At the HSE06 on r²SCAN geometries level, an O atom (bonded to 1 In, 1 Ga and 1 Zn; to 1 In, 2 Ga and 1 Zn without the defect; 1.85 Å from the defect) at interstitial H (charge +1; as a hydroxyl; nearest metals Ga at 2.3 Å, Ga at 2.7 Å, In at 2.8 Å, Zn at 2.9 Å and In at 3.0 Å) in amorphous phase of InGaZnO4 (3 K/ps quench) (remark: such values missed their lab check; a learned potential made the glass; includes a lasting rearrangement of the glass) shows a ¹⁷O quadrupole coupling C_Q (eQV_zz/h) of -2.98 MHz.